[r²SCAN] amorphous Ga2O3, Ga atom (with a share of the trapped electrons; neighbours O at 1.85, 1.90 and 1.90 Å; nearest metal Ga at 2.58 Å; 1.67 Å from the defect) at an O vacancy (charge 0; the missing O was bonded to 3 Ga; nearest metals Ga at 1.5 Å, Ga at 1.7 Å, Ga at 2.2 Å, Ga at 3.3 Å and Ga at 3.5 Å) (remark: such values missed their lab check; a learned potential made the glass): ⁷¹Ga quadrupole coupling C_Q (eQV_zz/h) = 16.5 MHz, EFG asymmetry parameter η = 0.80
[r²SCAN] amorphous In-Ga-Zn oxide (In:Ga:Zn = 1:3:6), Ga atom (bonded to 4 O; 3.57 Å from the defect) at an O vacancy holding one H (charge +1; as H on metal; the missing O was bonded to 1 In, 1 Ga and 2 Zn; nearest metals Ga at 1.9 Å, Zn at 2.0 Å, Zn at 2.4 Å, In at 2.8 Å and Zn at 3.6 Å) (remark: such values missed their lab check; a learned potential made the glass): ⁷¹Ga quadrupole coupling C_Q (eQV_zz/h) = 22.9 MHz, EFG asymmetry parameter η = 0.58